Compound & Space group & Method & Remark & Maximum zone-center phonon frequency (no LO-TO splitting) [1/cm] \\
\hline
Mn2CoNi & P4/mmm & MEAM (force field) & doubtful: it relaxed to a cell whose proportions differ from the given one's by over 8%; without LO-TO splitting & 277 \\
NaYBi & I4/mmm & PBE & without LO-TO splitting & 185 \\
GaAlNP & P3m1 & PET-OMat-S (machine-learned potential) & without LO-TO splitting & 672 \\
AuInSn & C2/m & PBE & without LO-TO splitting & 121 \\
ordered WGe0.5Si1.5 & Amm2 & PET-OMat-S (machine-learned potential) & without LO-TO splitting & 402 \\
IrPtO4 & P-421m & SevenNet-0 (machine-learned potential) & without LO-TO splitting & 681 \\
NbAsP & C2/m & PET-OMat-S+D3(BJ) (machine-learned potential) & without LO-TO splitting & 367 \\
CdZn4Se3Te2 & R3m & PBEsol & without LO-TO splitting & 230 \\
TiTaNbC3 & I4mm & MACE-MPA-0 (machine-learned potential) & without LO-TO splitting & 658 \\
Cu2WS2Se2 & Cmm2 & PET-MAD-S 1.6+D3(BJ) (machine-learned potential) & without LO-TO splitting & 439 \\
In3PAsSb & Cm & PBEsol & without LO-TO splitting & 303 \\
Zr4AuP & P4/mcc & PBEsol & without LO-TO splitting & 318 \\
Ta2NbSi6 & C222 & MACE-MPA-0 (machine-learned potential) & without LO-TO splitting & 394 \\
CuZnSe2 & R3m & PET-OMAD-S (machine-learned potential) & without LO-TO splitting & 215 \\
Hf2Ta3C5 & Immm & PBEsol & without LO-TO splitting & 656 \\
SrCaNi4As4 & C2/m & MACE-MPA-0 (machine-learned potential) & without LO-TO splitting & 212 \\